DFT results

PbAlIn₂Sr₂ (P3m1, No. 156), +3.6% strain applied along the [11̄00] axis
functional: PET-MAD-S 1.6 (machine-learned potential)
E_strained − E_unstrained: 2.981 meV atom⁻¹
tension-positive uniaxial stress: 0.265 GPa

WNbS₃Te (Pm, No. 6), (001) biaxial strain, ε = -0.5%
functional: PBE+D3(BJ)
E_strained − E_unstrained: 0.892 meV atom⁻¹
mean in-plane stress σ∥ (positive = tensile): -0.963 GPa

CdGe2SiTe5 (P3m1), -1.6% biaxial strain in the (0001) plane
functional: rev-vdW-DF2
remark: doubtful
E_strained − E_unstrained: 1.397 meV atom⁻¹

TiZrPb₂O₆ (P4mm, No. 99), (001) biaxial strain, ε = +1.6%
functional: SevenNet-l3i5 (machine-learned potential)
E_strained − E_unstrained: 2.144 meV atom⁻¹
mean in-plane stress σ∥ (positive = tensile): 1.668 GPa

ZrTiO4 (C2/m), +0.8% uniaxial strain along [010]
functional: MACE-MPA-0+D3(BJ) (machine-learned potential)
E_strained − E_unstrained: 0.500 meV atom⁻¹
tension-positive uniaxial stress: 1.478 GPa

thortveitite-type Mg₂As₂O₇, +0.8% strain applied along the [100] axis
functional: DFT (PBEsol)
E_strained − E_unstrained: 0.168 meV atom⁻¹
tension-positive uniaxial stress: 0.742 GPa

ordered Sn₀.₇₅Ge₀.₂₅O₂ (Pmmm, No. 47), under +0.75% shear between [001] and [010]
functional: revPBE+D3
E_strained − E_unstrained: -0.251 meV atom⁻¹
τ: -0.300 GPa

W₄S₃Se₄Te (Cm, No. 8), -0.8% strain applied along the [010] axis
functional: PET-OMAD-S+D3(BJ) (machine-learned potential)
E_strained − E_unstrained: 0.830 meV atom⁻¹
tension-positive uniaxial stress: -1.736 GPa

Ta3Nb3Ru2C4 (P-3m1), -2% uniaxial strain along [1-100]
functional: MACE-MPA-0 (machine-learned potential)
E_strained − E_unstrained: 5.155 meV atom⁻¹
tension-positive uniaxial stress: -6.230 GPa

BiTi₂LaO₆ (R32, No. 155), (0001) biaxial strain, ε = +1.6%
functional: SevenNet-l3i5 (machine-learned potential)
E_strained − E_unstrained: 4.306 meV atom⁻¹
mean in-plane stress σ∥ (positive = tensile): 3.453 GPa

TiZrBa₂O₆ (P4/mmm, No. 123), +2% strain applied along the [001] axis
functional: rigid-ion Morse (force field)
E_strained − E_unstrained: 3.996 meV atom⁻¹
tension-positive uniaxial stress: 4.495 GPa

B2 CdAu (Pm3̄m, No. 221), (110) biaxial strain, ε = -0.5%
functional: PET-OMAD-S (machine-learned potential)
E_strained − E_unstrained: 0.412 meV atom⁻¹
mean in-plane stress σ∥ (positive = tensile): -0.740 GPa

Si₆GeSn₅ (Cm, No. 8), under +6.75% shear between [010] and [001]
functional: SCAN
E_strained − E_unstrained: 9.901 meV atom⁻¹
τ: 1.700 GPa

rocksalt LiCl (Fm3̄m, No. 225), (111) biaxial strain, ε = +2%
functional: DFT (PBEsol)
E_strained − E_unstrained: 2.656 meV atom⁻¹
mean in-plane stress σ∥ (positive = tensile): 1.426 GPa

Hf₂SrBaO₆ (P4/mmm, No. 123), (110) biaxial strain, ε = +1.6%
functional: RPBE
E_strained − E_unstrained: 6.351 meV atom⁻¹
mean in-plane stress σ∥ (positive = tensile): 4.624 GPa

Mo₂Ta (Fmmm, No. 69), (001) biaxial strain, ε = -0.75%
functional: EAM (force field)
E_strained − E_unstrained: 2.335 meV atom⁻¹
mean in-plane stress σ∥ (positive = tensile): -3.111 GPa

HgCd₂F₆ (P3̄m1, No. 164), (0001) biaxial strain, ε = +1.5%
functional: MACE-MPA-0 (machine-learned potential)
E_strained − E_unstrained: 1.249 meV atom⁻¹
mean in-plane stress σ∥ (positive = tensile): 0.906 GPa

HfSe₂, 2D sheet, uniaxial strain of +2.4% in the sheet plane, transverse to the shortest primitive vector
functional: MACE-MPA-0 (machine-learned potential)
E_strained − E_unstrained: 4.566 meV atom⁻¹
uniaxial stress as force per unit width (positive for tension): 1.436 N/m

ordered Al₀.₇₅Ga₀.₂₅As (P4̄3m, No. 215), (111) biaxial strain, ε = +3%
functional: DFT (PBEsol)
remark: doubtful: it includes the strain energy of another functional's geometry
E_strained − E_unstrained: 26.81 meV atom⁻¹

Al₄Ga₄N₇As (Pm, No. 6), +0.8% strain applied along the [100] axis
functional: PET-OMat-S (machine-learned potential)
E_strained − E_unstrained: 0.601 meV atom⁻¹
tension-positive uniaxial stress: 1.945 GPa

Al₃Co (Pm3̄m, No. 221), -1.5% strain applied along the [111] axis
functional: MEAM (force field)
E_strained − E_unstrained: 1.685 meV atom⁻¹
tension-positive uniaxial stress: -2.595 GPa

MoPb₂O₅ (C2/m, No. 12), +3% strain applied along the [100] axis
functional: PET-MAD-S 1.6 (machine-learned potential)
E_strained − E_unstrained: 2.466 meV atom⁻¹
tension-positive uniaxial stress: 1.508 GPa

InScO₃ (R3c, No. 161), (0001) biaxial strain, ε = +1.2%
functional: DFT (PBEsol)
E_strained − E_unstrained: 3.393 meV atom⁻¹
mean in-plane stress σ∥ (positive = tensile): 3.853 GPa

ordered ZnSe₀.₅S₀.₅ (P4̄m2, No. 115), (001) biaxial strain, ε = +2%
functional: PBE+D3(BJ)
E_strained − E_unstrained: 3.672 meV atom⁻¹
mean in-plane stress σ∥ (positive = tensile): 1.521 GPa